Simulation summary

Crystal	Space group	Functional	Remark	Result
CsRb4I2Cl3	Immm	GGA-PBEsol	-	Hill-averaged shear modulus G_H 6.02 GPa; Young's modulus E in the Hill approximation 15.56 GPa; largest normal-mode wavenumber at the simulation cell's Brillouin-zone center 134.1 cm^-1; enthalpy of mixing ΔH_mix from the Immm end members CsRb4I5 and CsRb4Cl5 28.16 meV atom⁻¹; Voigt-Reuss-Hill Poisson ratio ν_VRH 0.293; polycrystalline P-wave velocity 2.484 km/s
BaZnGa3	I4mm	PET-OMat-S (machine-learned potential)	-	Hill-averaged shear modulus G_H 26.48 GPa; Young's modulus E in the Hill approximation 65.67 GPa; elastic tensor component C11 73.89 GPa; elastic tensor component C12 19.93 GPa; elastic tensor component C13 29.71 GPa; elastic tensor component C33 73.04 GPa
SrSn2Ge2	P-3m1	PET-OMat-S (machine-learned potential)	-	Hill-averaged shear modulus G_H 17.99 GPa; Young's modulus E in the Hill approximation 47.00 GPa; elastic tensor component C11 66.01 GPa; elastic tensor component C12 46.52 GPa; elastic tensor component C13 19.89 GPa; elastic tensor component C33 64.37 GPa
Pt3PdSi2	C222	PET-MAD-S 1.6 (machine-learned potential)	doubtful	Hill-averaged shear modulus G_H 55.81 GPa; Young's modulus E in the Hill approximation 152.6 GPa; Voigt-Reuss-Hill Poisson ratio ν_VRH 0.367; polycrystalline P-wave velocity 4.441 km/s; polycrystalline transverse sound velocity 2.035 km/s; elastic-constant Debye temperature T_D 274.7 K
InSnF5	Immm	SevenNet-0 (machine-learned potential)	-	Hill-averaged shear modulus G_H 12.75 GPa; Young's modulus E in the Hill approximation 33.88 GPa; Voigt-Reuss-Hill Poisson ratio ν_VRH 0.328; polycrystalline P-wave velocity 3.662 km/s; polycrystalline transverse sound velocity 1.852 km/s; elastic-constant Debye temperature T_D 224.2 K
Sr2GaGe	Amm2	PET-MAD-S 1.6 (machine-learned potential)	-	Hill-averaged shear modulus G_H 29.34 GPa; Young's modulus E in the Hill approximation 70.10 GPa; Voigt-Reuss-Hill Poisson ratio ν_VRH 0.195; polycrystalline P-wave velocity 4.171 km/s; polycrystalline transverse sound velocity 2.568 km/s; elastic-constant Debye temperature T_D 272.6 K
InAlSe2	C2/c	GGA-PBEsol	-	Hill-averaged shear modulus G_H 12.90 GPa; Young's modulus E in the Hill approximation 32.57 GPa; Voigt-Reuss-Hill Poisson ratio ν_VRH 0.262; polycrystalline P-wave velocity 2.844 km/s; polycrystalline transverse sound velocity 1.615 km/s; elastic-constant Debye temperature T_D 182.4 K
CdHg2In3Sb3S3	Cm	GGA-PBEsol	-	Hill-averaged shear modulus G_H 16.82 GPa; Young's modulus E in the Hill approximation 44.88 GPa; largest normal-mode wavenumber at the simulation cell's Brillouin-zone center 282.1 cm^-1; enthalpy of mixing ΔH_mix from the R3m end members CdInSbS and HgInSbS -0.899 meV atom⁻¹; Voigt-Reuss-Hill Poisson ratio ν_VRH 0.334; polycrystalline P-wave velocity 3.337 km/s
TiRhGe	P63/mmc	PET-OMAD-S (machine-learned potential)	-	Hill-averaged shear modulus G_H 43.92 GPa; Young's modulus E in the Hill approximation 121.7 GPa; elastic tensor component C11 303.3 GPa; elastic tensor component C12 162.2 GPa; elastic tensor component C13 110.8 GPa; elastic tensor component C33 240.5 GPa
YSc3Ag4	Im-3m	PET-OMAD-S (machine-learned potential)	-	Hill-averaged shear modulus G_H 29.76 GPa; Young's modulus E in the Hill approximation 79.43 GPa; largest normal-mode wavenumber at the simulation cell's Brillouin-zone center 198.6 cm^-1; enthalpy of mixing ΔH_mix from the Pm-3m end members YAg and ScAg 19.89 meV atom⁻¹; Voigt-Reuss-Hill Poisson ratio ν_VRH 0.335; polycrystalline P-wave velocity 4.223 km/s
TaPd	P4/mmm	SevenNet-l3i5 (machine-learned potential)	-	Hill-averaged shear modulus G_H 45.22 GPa; Young's modulus E in the Hill approximation 126.4 GPa; elastic tensor component C11 248.4 GPa; elastic tensor component C12 170.4 GPa; elastic tensor component C13 185.3 GPa; elastic tensor component C33 283.6 GPa
MgLaZnIn	F-43m	MACE-MPA-0 (machine-learned potential)	-	Hill-averaged shear modulus G_H 19.74 GPa; Young's modulus E in the Hill approximation 51.73 GPa; elastic tensor component C11 73.24 GPa; elastic tensor component C12 31.64 GPa; elastic tensor component C44 19.06 GPa; Voigt-Reuss-Hill Poisson ratio ν_VRH 0.311
CdIn4As4Se	R3m	PET-MAD-S 1.6 (machine-learned potential)	-	Hill-averaged shear modulus G_H 21.66 GPa; Young's modulus E in the Hill approximation 57.27 GPa; elastic tensor component C11 88.36 GPa; elastic tensor component C12 38.75 GPa; elastic tensor component C13 33.46 GPa; elastic tensor component C33 94.93 GPa
Zr2Hf3Ir	R-3m	MACE-MPA-0 (machine-learned potential)	-	Hill-averaged shear modulus G_H 56.76 GPa; Young's modulus E in the Hill approximation 148.2 GPa; elastic tensor component C11 194.0 GPa; elastic tensor component C12 66.16 GPa; elastic tensor component C13 101.8 GPa; elastic tensor component C33 232.6 GPa
Al5P2As2Sb	Imm2	PET-OMAD-S (machine-learned potential)	-	Hill-averaged shear modulus G_H 35.56 GPa; Young's modulus E in the Hill approximation 90.95 GPa; Voigt-Reuss-Hill Poisson ratio ν_VRH 0.279; Vickers hardness (empirical model) 5.370 GPa; polycrystalline P-wave velocity 5.844 km/s; polycrystalline transverse sound velocity 3.237 km/s
WNb2C3	Amm2	PET-OMat-S (machine-learned potential)	-	Hill-averaged shear modulus G_H 156.2 GPa; Young's modulus E in the Hill approximation 400.8 GPa; Voigt-Reuss-Hill Poisson ratio ν_VRH 0.283; polycrystalline P-wave velocity 7.218 km/s; polycrystalline transverse sound velocity 3.971 km/s; elastic-constant Debye temperature T_D 586.6 K
HgZn7S6Te2	P3m1	Stillinger-Weber (force field)	-	Hill-averaged shear modulus G_H 34.67 GPa; Young's modulus E in the Hill approximation 93.36 GPa; elastic tensor component C11 175.7 GPa; elastic tensor component C12 90.40 GPa; elastic tensor component C13 67.42 GPa; elastic tensor component C33 129.3 GPa
Ag2InGaSSe3	P1	PET-OMAD-S (machine-learned potential)	-	Hill-averaged shear modulus G_H 15.76 GPa; Young's modulus E in the Hill approximation 43.00 GPa; largest normal-mode wavenumber at the simulation cell's Brillouin-zone center 316.0 cm^-1; enthalpy of mixing ΔH_mix from the C2 end members Ag2In2SSe3 and Ag2Ga2SSe3 0.361 meV atom⁻¹; Voigt-Reuss-Hill Poisson ratio ν_VRH 0.364; polycrystalline P-wave velocity 3.631 km/s
ZrAgInSn	Pmmm	PET-OMAD-S (machine-learned potential)	-	Hill-averaged shear modulus G_H 38.64 GPa; Young's modulus E in the Hill approximation 101.6 GPa; Voigt-Reuss-Hill Poisson ratio ν_VRH 0.314; polycrystalline P-wave velocity 4.018 km/s; polycrystalline transverse sound velocity 2.091 km/s; elastic-constant Debye temperature T_D 255.3 K
MoCu4Al3	P4/mmm	SevenNet-0 (machine-learned potential)	-	Hill-averaged shear modulus G_H 35.82 GPa; Young's modulus E in the Hill approximation 99.17 GPa; elastic tensor component C11 191.0 GPa; elastic tensor component C12 116.9 GPa; elastic tensor component C13 127.8 GPa; elastic tensor component C33 160.5 GPa
Ca2Rh3Pt2B4	Fmmm	SevenNet-0 (machine-learned potential)	-	Hill-averaged shear modulus G_H 41.04 GPa; Young's modulus E in the Hill approximation 113.8 GPa; Voigt-Reuss-Hill Poisson ratio ν_VRH 0.387; polycrystalline P-wave velocity 5.061 km/s; polycrystalline transverse sound velocity 2.175 km/s; elastic-constant Debye temperature T_D 301.4 K
MgZn4Se5	R3m	PET-MAD-S 1.6 (machine-learned potential)	-	Hill-averaged shear modulus G_H 26.38 GPa; Young's modulus E in the Hill approximation 68.63 GPa; elastic tensor component C11 99.16 GPa; elastic tensor component C12 38.66 GPa; elastic tensor component C13 33.26 GPa; elastic tensor component C33 107.7 GPa
LaAu2ZnGa	I-4m2	PET-OMat-S (machine-learned potential)	doubtful: it relaxed to a cell whose proportions differ from the given one's by over 8%	Hill-averaged shear modulus G_H 14.98 GPa; Young's modulus E in the Hill approximation 42.39 GPa; elastic tensor component C11 94.31 GPa; elastic tensor component C12 78.34 GPa; elastic tensor component C13 75.82 GPa; elastic tensor component C33 100.0 GPa
Ti2MoZn	Fm-3m	PET-OMat-S (machine-learned potential)	-	Hill-averaged shear modulus G_H 34.68 GPa; Young's modulus E in the Hill approximation 96.05 GPa; elastic tensor component C11 187.6 GPa; elastic tensor component C12 109.8 GPa; elastic tensor component C13 119.3 GPa; elastic tensor component C33 178.6 GPa
Sn2Ge2Te3Se5	P1	PET-MAD-S 1.6 (machine-learned potential)	-	Hill-averaged shear modulus G_H 10.76 GPa; Young's modulus E in the Hill approximation 27.82 GPa; largest normal-mode wavenumber at the simulation cell's Brillouin-zone center 286.3 cm^-1; enthalpy of mixing ΔH_mix from the P-42c end members SnGeSe4 and SnGeTe4 3.529 meV atom⁻¹; Voigt-Reuss-Hill Poisson ratio ν_VRH 0.293; polycrystalline P-wave velocity 2.711 km/s
Ga4AsP3	Cm	PET-OMAD-S (machine-learned potential)	-	Hill-averaged shear modulus G_H 42.07 GPa; Young's modulus E in the Hill approximation 106.2 GPa; largest normal-mode wavenumber at the simulation cell's Brillouin-zone center 348.6 cm^-1; enthalpy of mixing ΔH_mix from the P63mc end members GaAs and GaP 4.800 meV atom⁻¹; Voigt-Reuss-Hill Poisson ratio ν_VRH 0.263; Vickers hardness (empirical model) 6.352 GPa
FrCsPb2F6	Fm-3m	PET-MAD-S 1.6+D3(BJ) (machine-learned potential)	-	Hill-averaged shear modulus G_H 17.39 GPa; Young's modulus E in the Hill approximation 46.30 GPa; largest normal-mode wavenumber at the simulation cell's Brillouin-zone center 460.4 cm^-1; Voigt-Reuss-Hill Poisson ratio ν_VRH 0.331; polycrystalline P-wave velocity 3.243 km/s; polycrystalline transverse sound velocity 1.630 km/s
AlGa3S2Se4	Cm	MACE-MPA-0 (machine-learned potential)	-	Hill-averaged shear modulus G_H 10.75 GPa; Young's modulus E in the Hill approximation 28.36 GPa; largest normal-mode wavenumber at the simulation cell's Brillouin-zone center 446.2 cm^-1; enthalpy of mixing ΔH_mix from the I41md end members Ga2SSe2 and Al2SSe2 0.967 meV atom⁻¹; Voigt-Reuss-Hill Poisson ratio ν_VRH 0.319; polycrystalline P-wave velocity 3.360 km/s
RbSrRhF6	P312	GGA-PBEsol	-	Hill-averaged shear modulus G_H 18.10 GPa; Young's modulus E in the Hill approximation 48.79 GPa; elastic tensor component C11 81.60 GPa; elastic tensor component C12 52.19 GPa; elastic tensor component C13 42.68 GPa
Ag2HgGeTe4	I-42m	PET-OMat-S+D3(BJ) (machine-learned potential)	-	Hill-averaged shear modulus G_H 11.74 GPa; Young's modulus E in the Hill approximation 32.33 GPa; elastic tensor component C11 53.32 GPa; elastic tensor component C12 39.97 GPa; elastic tensor component C13 39.28 GPa; elastic tensor component C33 51.39 GPa
ZrTiPd2Cu2Al2	P-4m2	PET-MAD-S 1.6 (machine-learned potential)	-	Hill-averaged shear modulus G_H 46.30 GPa; Young's modulus E in the Hill approximation 125.5 GPa; elastic tensor component C11 220.4 GPa; elastic tensor component C12 83.65 GPa; elastic tensor component C13 127.3 GPa; elastic tensor component C33 179.2 GPa
SnHgSe2	P6_3mc	rVV10	-	Hill-averaged shear modulus G_H 6.33 GPa; Young's modulus E in the Hill approximation 17.73 GPa; elastic tensor component C11 35.72 GPa; elastic tensor component C12 27.72 GPa; elastic tensor component C13 18.33 GPa